Simulation summary

a-SiO₂ with CH₃ bonded to surface Si at 4.1 groups/nm², C atom (in C2H6Al; bonded to 3 H and Al; one of 2 alike) of reacted AlMe3 (split into C2H6Al (on O) and CH3 (on Si)), 0.69 nm⁻² coverage
functional: PBEsol ΔSCF on r²SCAN+rVV10 geometries
remark: its lab check passed, but had no case like this; one small patch, and a learned potential made the glass; other products may be lower
C 1s core ionization energy (relative to the vacuum level of the surface with no adsorbate, calibrated using one experimental peak): 289.00 eV

clean Ru(0001), C atom (in C5H5Co; bonded to H, 2 C and Co; one of 5 alike) of the adsorbed product of the step Co(C5H5)(CO)* → Co(C5H5)* + CO* (earlier: CoCp(CO)2 dissociates at its bond to CO), 0.99 nm⁻² coverage
functional: PBEsol ΔSCF on r²SCAN+rVV10 geometries
remark: its lab check passed, but had no case like this; not fully relaxed in its magnetic state; may be in another magnetic state; the product may have lower forms
C 1s binding energy (referenced to the Fermi level, calibrated to one measured line): 284.13 eV

bare Si(100) in the p(2×2) buckled-dimer reconstruction, C atom (bonded to 3 H and C; C-C 1.53 Å; one of 2 alike) of intact adsorbed AlEt3, 0.85 nm⁻² coverage
functional: r²SCAN ΔSCF on r²SCAN+rVV10 geometries
remark: its lab check passed, but had no case like this; at best metastable, as a reacted form is lower
C 1s core ionization energy (relative to the vacuum level of the surface with no adsorbate, calibrated using one experimental peak): 288.96 eV

hydroxylated monoclinic HfO2(-111), with 2.3 terminal OH and 2.3 bridging OH per nm², C atom (bonded to H, 2 C and Co; one of 5 alike) of intact adsorbed CoCp(CO)2, coverage 0.76 per nm²
functional: r²SCAN ΔSCF on r²SCAN+rVV10 geometries
remark: its lab check passed, but had no case like this; a bond of the surface opens; less sure, as electrons probably drifted into a level that the hole pulls down
C 1s core ionization energy (relative to the vacuum level of the surface with no adsorbate, calibrated using one experimental peak): 289.78 eV

clean W(110), C atom (in C6H13S; bonded to 2 H, C and S) of reacted HexSH (split into C6H13S (on W) and H (on W)), 0.88 nm⁻² coverage
functional: PBEsol ΔSCF on r²SCAN+rVV10 geometries
remark: its lab check passed, but had no case like this; other products may be lower
C 1s binding energy (referenced to the Fermi level, calibrated to one measured line): 284.92 eV

bare NiAl(110), C atom (in C2H6Ga; bonded to 3 H and Ga; one of 2 alike) of reacted GaMe3 (split into C2H6Ga (on Ni) and CH3 (on Al and Ni)), coverage 1.08 per nm²
functional: r²SCAN ΔSCF on r²SCAN+rVV10 geometries
remark: its lab check passed, but had no case like this; other products may be lower
C 1s binding energy (referenced to the Fermi level, calibrated to one measured line): 283.26 eV

clean (0001) face of Al₂O₃ in the alpha phase, C atom (in C2H5; bonded to 3 H and C; one of 2 alike) of reacted AlEt3 (split into C2H5Al (on O) and 2 × C2H5 (on Al)), 0.73 nm⁻² coverage
functional: r²SCAN ΔSCF on r²SCAN+rVV10 geometries
remark: its lab check passed, but had no case like this; other products may be lower
C 1s core ionization energy (relative to the vacuum level of the surface with no adsorbate, calibrated using one experimental peak): 288.70 eV

clean Mo(110), C atom (in C8H10O2Ru; bonded to 3 H and C; one of 2 alike) of reacted tricarbonyl(2,3-dimethylbutadiene)ruthenium (split into C8H10O2Ru (on Mo) and CO (on Mo)), 0.89 nm⁻² coverage
functional: r²SCAN ΔSCF on r²SCAN+rVV10 geometries
remark: its lab check passed, but had no case like this; other products may be lower; the hole is probably overscreened in this small cell; a charge-transfer final state, so the main line may lie higher
C 1s binding energy (referenced to the Fermi level, calibrated to one measured line): 285.04 eV

bare amorphous InGaZnO₄ substrate, C atom (bonded to 3 H and Al; C-Al 2.03 Å) of intact adsorbed AlMe3, 0.86 nm⁻² coverage
functional: r²SCAN ΔSCF on r²SCAN+rVV10 geometries
remark: its lab check passed, but had no case like this; one small patch, and a learned potential made the glass; at best metastable, as a reacted form is lower
C 1s core ionization energy (relative to the vacuum level of the surface with no adsorbate, calibrated using one experimental peak): 289.61 eV